KAuIn2SeS3 [P3m1], (10-10) surface | r²SCAN+rVV10 | surface energy 0.56 J/m²
A15 V3Sb [Pm-3n, cubic], (111) surface plane | DFT-PBEsol | surface energy 2.45 J/m²
Pt8Cu4Pb [I4/mmm, tetragonal], (110) surface plane | DFT (r2SCAN) | surface energy 1.47 J/m²
CsLi3Ba4Sb3 [P-6m2, hexagonal], (0001) surface plane | r²SCAN+rVV10 | surface energy 0.18 J/m²